1. aqueous etching of the Si-P bond in a SiH2(OH)-PH2 cluster modelling P-doped silicon by anionic NH2O⁻, microsolvated by 3 extra waters, 1 mol/L etchant, associative route: ωB97M-V/C-PCM//B3LYP-D4 (remark: this method missed its lab check; the change with temperature is unreliable) log10 of the Eyring rate per bond in s⁻¹ (80 °C, 1 mol/L of etchant) 7.1
2. a-Nb2O5, reaction Nb-O + CH3OH → Nb-OCH3 + H-O of one molecule with one Nb-O bond, TS for attack on Nb with 6 O ligands, at one bond of length 2.05 Å selected for a low transition state, leaving O attached to 2 Nb at 135° relative to the bond: r²SCAN+rVV10 (remark: a learned potential made the glass; the attacked bond doesn't fully break) imaginary wavenumber with the rest of the glass held still 464 cm-1, distance from the attacked Nb to the leaving O 2.32 Å, distance from the attacked Nb to the molecule's O 2.08 Å, distance from the molecule's O to the transferred H 1.36 Å, distance from the leaving O to the transferred H 1.09 Å
3. unsupported (001) nanosheet comprising 6 cationic layers of orthorhombic Pca21-HfO2, bulk P ∥ c, 1 HF/face taken up in a 26 Å² cell, P+ and P− faces as cut: HSE06 on r²SCAN+rVV10 geometries (remark: not checked against measurements; the film left that phase as it relaxed, and what it became depends on the search) excess energy per surface area (mean of both faces, relative to the crystal and free HF at 0 K) 0.003 J/m², energy relative to the bulk monoclinic (P21/c) phase and free HF at 0 K 73.3 meV per cation
4. HfSiO4 in I41/amd, Al on Si's site next to F on O's site, charge -1, spin 1/2, about Cs symmetry, nucleus: Hf with 7 O at 2.14 to 2.32 Å and 1 F at 2.23 Å, with the most spin: r²SCAN on HSE06 geometries (remark: hardly checked against measurements for such a metal; this charge is never the stable one; the orbital term is left out, and may be large; the isotropic part lacks core polarization) isotropic ¹⁷⁷Hf hyperfine coupling a -132 MHz, axial ¹⁷⁷Hf hyperfine coupling b (A∥ = a + 2b) -14.7 MHz
5. adsorbate-free wurtzite-type ZnO(10-10), F atom (bonded to Mo, and to Zn of the surface; one of 3 alike) of intact adsorbed MoF6, surface coverage 0.75 nm⁻²: PBEsol ΔSCF on r²SCAN+rVV10 geometries (remark: its lab check passed, but had no case like this; at best metastable, as a reacted form is lower; a bond of the surface opens) core-level F 1s binding energy (from the vacuum level of the adsorbate-free surface, calibrated to one measured line) 689.68 eV
6. gaseous InEt(hmds), name: (bis(trimethylsilyl)amido)(ethyl)indium: binary-encounter-Bethe (BEB) theory on G0W0 levels//ωB97X-D3(BJ) (remark: this method missed its lab check) peak total electron-impact ionization cross section 39.9 Å²
7. quartz (SiO2) in P3_221, Hf_Si-N_O, charge +2, spin 1/2, about C1 symmetry, nucleus: N with 1 O at 1.32 Å, 1 Si at 1.80 Å and 1 Hf at 2.15 Å, part of the defect and with the most spin: HSE06 isotropic ¹⁴N hyperfine coupling a 29.6 MHz, axial ¹⁴N hyperfine coupling b (A∥ = a + 2b) 31.7 MHz, quadrupole coupling eQVzz/h of ¹⁴N -5.50 MHz, field-gradient asymmetry η 0.72, net spin on the atom (in its Voronoi cell) 0.612 electrons, net s spin on the atom (in its PAW sphere) 0.018 electrons
8. Si0.5Ge0.5(100)-(2×1) with the dangling bond of every dimer atom saturated by one H, surface Ge atom (bonded to H and 2 Ge, and to C of the adsorbate; 0.1 Å above the adsorbate-free surface's top heavy atom) beside reacted C2H2 (inserted into a surface Ge-Si bond), surface coverage 0.82 nm⁻²: PBEsol ΔSCF on r²SCAN+rVV10 geometries (remark: one random arrangement of the alloy; a 3p hole stands in for the 3d one; other products may be lower) core-level Ge 3d5/2 binding energy (from the vacuum level of the adsorbate-free surface, calibrated to one measured line) 34.04 eV, core-level Ge 3d5/2 binding-energy shift (relative to the substrate's own line) 0.36 eV
9. reaction Al(C2H5)3* → Al(C2H5)2* + C2H5* on Al-terminated RuAl(100) precovered with 2.5 acac per nm², 1.61 nm² cell, acac: acetylacetonate: harmonic transition-state theory on optB88-vdW//rev-vdW-DF2 (remark: the same calculation in rev-vdW-DF2 missed its lab check on clean surfaces' barriers; may be too fast, as any rise to the separated fragments isn't counted) log10 of the forward rate constant in s⁻¹ (200 °C) 1.2, log10 of the forward rate constant in s⁻¹ (300 °C) 3.3, log10 of the forward rate constant in s⁻¹ (400 °C) 4.7, log10 of the reaction probability per collision from the gas (300 °C, if the layer doesn't block it) -6.6
10. outward diffusion of S at the Si-terminated C49-TiSi2(021) surface, axes a < c < b, 1.2 S atoms/nm², from its most stable site 2.37 to 4.73 Å deep to that up to 2.37 Å deep: BEEF-vdW + harmonic transition-state theory on rescaled rev-vdW-DF2 geometries and vibrations (remark: not checked against measurements; the real surface would probably be partly covered by its own adatoms; metastable, as a structure with a displaced host atom lies over 1 eV lower) log10 of the rate constant in s⁻¹ (200 °C) 2.4, log10 of the rate constant in s⁻¹ (300 °C) 4.3, log10 of the rate constant in s⁻¹ (400 °C) 5.6
11. the reaction CCHCHCHCO* → CCHCHCHC* + O* on Ir(100): r²SCAN+rVV10//rev-vdW-DF2 (remark: the same calculation in rev-vdW-DF2 missed its lab check) activation barrier from the adsorbed reactant 0.67 eV
12. the reaction SiH3CH3* → CH3* + SiH3* on Si-terminated TaSi2(10-12) precovered with 3.9 N(CH3)2 per nm², 1.53 nm² cell: optB88-vdW//rev-vdW-DF2 (remark: not checked against measurements; an adsorbed state may be short-lived; the surface itself rearranges; the layer rearranges into a higher form than its reference, and a lower one may exist) reaction energy (each species adsorbed separately) 0.33 eV
13. heavily doped CdTe (F-43m) with 3.12% substitution of Te by Br ([Br] = 4.5×10²⁰ cm⁻³), without spin-orbit coupling, r2SCAN+rVV10 cell size and shape kept as before doping, periodically spaced neutral dopants: LAK on r²SCAN geometries (remark: the same calculation in HSE06 missed its lab check) calculated change in the band gap on doping (between the host-like band edges) -0.060 eV
14. bare Al(111), ordered monolayer of the carboxylic acid C19H38O2 (R-COOH → RCOO* + ½ H2, R = octadecyl), 3.63 molecules per nm², 1 per cell: BEEF-vdW on rev-vdW-DF2 geometries (remark: not checked against measurements; a thicker slab binds a little more weakly) reaction energy per molecule (from the uncoated surface and the gas, negative if favourable) -2.90 eV
15. p(2×2)-reconstructed Ge(100) slab (initially adsorbate-free, tilted dimers) with F added at a surface density of 7.8 nm⁻², recoil ejection of F from the surface, PKA: outermost F with 1 F–Ge bond to the surface, direction: outward normal, cell: 1.28 nm², temperature: 0 K: r²SCAN molecular dynamics (remark: this method missed its lab check on differences between elements' cohesive energies) threshold recoil energy 5.34 eV, ratio of the threshold recoil energy to the frozen-atom removal energy 1.08
16. wurtzite AlN, Ge_Al-Sc_Al, charge 0, spin 1/2, about C1 symmetry, nucleus: Al with 4 N at 1.88 to 1.89 Å, 3.17 Å from the atom with the most spin: PBEsol on HSE06 geometries (remark: this charge is never the stable one) quadrupole coupling eQVzz/h of ²⁷Al 1.65 MHz, net spin on the atom (in its Voronoi cell) 0.015 electrons
17. transition state of the gas-phase protolysis SiCl(CH3)3 + CH3C(O)OH → Si(CH3)3(OC(CH3)(O)) + HCl, on the singlet surface: ωB97X-D3(BJ) Si-Cl distance (breaking bond) 2.40 Å, Si-Cl Mayer bond order (breaking bond) 0.64, H-O distance (breaking bond) 1.02 Å, H-O Mayer bond order (breaking bond) 0.79, Si-O distance (forming bond) 2.02 Å, Si-O Mayer bond order (forming bond) 0.50
18. HfO2 (polar orthorhombic, No. 29) doped with Ca and Ta on 6.25% and 12.5% of the cation sites respectively, fully relaxed, one Hf26Ta4Ca2O64 SQS, uniform shift-across (SA) switching path through Pbcm, O passing through the cation planes: r²SCAN+rVV10 mean travel of the anions relative to the cations 0.696 Å, effective charge of an anion over its travel -2.04 e
19. fluorinated monoclinic ZrO2(-111) surface at a F coverage of 18.0 nm⁻², reaction Zr(CH3COO)3* + F* → Zr vacancy + ZrF(CH3COO)3(g) at a top Zr atom (originally bonded to 6 F; already out on the surface, 6.4 Å from its lattice site), after surface restructuring, in a cell of 1.33 nm²: rev-vdW-DF2//r²SCAN+rVV10 (remark: not checked against measurements; includes a rearrangement of the surface; the surface has many rebuilt forms, and lower ones may exist; the surface is metastable, as it has a lower form) desorption energy of the etch product 3.55 eV
20. reaction TiO(CH3CH(CH3)O)3* → Ti(CH3CH(CH3)O)3* + O* on N/Ti-terminated TiN(100): harmonic transition-state theory on rev-vdW-DF2 (remark: this method missed its lab check on barriers; a lower minimum than the products' lies just after the saddle) log10 of the backward rate constant in s⁻¹ (300 °C, per site at unit coverages) 6.9
21. aqueous [Zr(C9H6NO)(OH)(H2O)4]²⁺ ion, distorted pentagonal bipyramidal, singlet, ligand bound by 1 phenolic O and 1 ring N; ligand, in any protonation state: 8-hydroxyquinolinate: ωB97M-V/SMD//B3LYP-D4 with no outer waters intrinsic atomic orbital charge on Zr 1.75 e, intrinsic atomic orbital charge on the 8-hydroxyquinolinate ligand -0.27 e, intrinsic atomic orbital charge on the hydroxide ligand -0.32 e, mean intrinsic atomic orbital charge per water ligand 0.21 e, intrinsic atomic orbital charge on the most positive H 0.448 e
22. hydroxylated α-phase Al2O3(0001) at 15.3 bridging OH per nm², reaction OH* + N2H4 → NHNH2* + H2O (surface group's replacement), 1.37 nm² surface cell: RPBE//r²SCAN+rVV10 (remark: not checked against measurements; the product isn't quite the equation's) reaction energy (from the separated reactants to the separated products) 2.13 eV, reaction energy (from the separated reactants to the adsorbed products, before desorption) 1.87 eV, desorption energy of the gaseous product 0.25 eV
23. HF attack on the Hf-O bond of the cluster Hf(OH)3-OZr(OH)3 representing doped or mixed HfO2, aqueous phase, pathway with the entering group first bound to the metal, at 1 M etchant with 3 more explicit waters: ωB97M-V/C-PCM//B3LYP-D4 (remark: this method missed its lab check; the metal has fewer neighbors than in many solids, so may react far more easily than its film; the metal may hold too few waters; ωB97M-V's barriers on metals are below measured ones; forms with a further bridge, which can be much lower, were left out) Gibbs energy barrier at 25 °C (largest rise from the reactants or any minimum reached first) 61.3 kJ/mol, log10 of the Eyring rate per bond in s⁻¹ (25 °C, 1 mol/L of etchant) 2.1
24. one adsorbed Rh atom on an Ag(100) substrate: r²SCAN+rVV10 distance to the nearest Ag atom (at the easiest hop's saddle) 2.56 Å, height above the clean surface's outermost atom (at the easiest hop's saddle) 1.87 Å, Bader charge (at the easiest hop's saddle) -0.04 e, magnitude of its Hirshfeld spin moment (at the easiest hop's saddle) 1.39 μB